Calculated properties

[DFT-LDA] SbSO (I4/mmm) (remark: doubtful: it includes the strain energy of another functional's geometry): ΔH_f = -0.93 eV atom⁻¹
[vdW-DF] GaIr2Ta (I4/mmm) (remark: doubtful: it includes the strain energy of another functional's geometry): ΔH_f = -0.51 eV atom⁻¹
[DFT (r2SCAN)] SrFe2C2 (I4/mmm): ΔH_f = 0.03 eV atom⁻¹
[DFT (PBEsol)] AgZr4 (I4/mmm): ΔH_f = -0.07 eV atom⁻¹
[hybrid DFT (HSE06)] Hg2GeSnBi4 (I-4): ΔH_f = 0.13 eV atom⁻¹
[DFT (PBEsol)] HgTi2Br4 (C2/m): ΔH_f = -1.11 eV atom⁻¹
[DFT (r2SCAN)] Zr3AgZn2 (P4/mmm): ΔH_f = -0.20 eV atom⁻¹
[hybrid DFT (HSE06)] InKH2F4 (I422): ΔH_f = -1.99 eV atom⁻¹
[DFT (r2SCAN)] IrLaNaSr2 (P4/mmm): ΔH_f = -0.27 eV atom⁻¹
[SevenNet-l3i5 (machine-learned potential)] AuRb2I (Fm-3m): ΔH_f = -0.88 eV atom⁻¹
[DFT (r2SCAN)] Ti2Ge (P-62m): ΔH_f = -0.68 eV atom⁻¹
[DFT (r2SCAN)] Fe4Y4BC3 (I4mm): ΔH_f = -0.18 eV atom⁻¹